r2SCAN run on trigonal TiCu₂P₂ (space group #164) finished: shear modulus = 68.5 GPa, Young's modulus = 177 GPa, Poisson ratio = 0.29, density = 5.52 g/cm³, hydrostatic bulk modulus = 139 GPa, universal anisotropy index = 0.24
r2SCAN run on ScPd14Te (space group P4/mmm) finished: states at the Fermi level per eV per atom of its element (Sc 3d) = 0.17, states at the Fermi level per eV per atom of its element (Pd 4d) = 0.90, states at the Fermi level per eV per atom of its element (Te 5s) = 0.10, states at the Fermi level per eV per atom of its element (Te 5p) = 0.37
r²SCAN shifted to the HSE06 gap run on c-Zr₃N₄ finished: direct absorption at 589 nm = 0.091 per μm, efficiency of an ideal solar cell 0.5 μm thick by direct absorption = 8.4 %
r2SCAN run on orthorhombic Hf₃Co₂Ir (space group #65) finished: sizes of spin moments (with spin-orbit coupling, Co) = 1.58 μB, sizes of spin moments (with spin-orbit coupling, Ir) = 0.27 μB, net spin moment (with spin-orbit coupling) = 2.77 μB per formula unit
r2SCAN run on hexagonal Nb₂Co₃Ga (space group #194) finished: formation energy = -0.22 eV/atom
r2SCAN run on La4MgPt (space group F-43m) finished: plasma frequency = 1.37 eV, rms Fermi velocity = 1.52 ×10⁵ m/s, resistivity times mean free path = 43.8 ×10⁻¹⁶ Ω m²
r2SCAN run on Ta2Ru3In (space group P4/mmm) finished: states at the Fermi level = 0.49 per eV per atom
r2SCAN run on Ca6AgIn5 (space group P2/m) finished: absorption of a small sphere in water (400 to 700 nm) = 26 μm²/μm³, absorption of a small sphere in water (700 to 1350 nm) = 6.8 μm²/μm³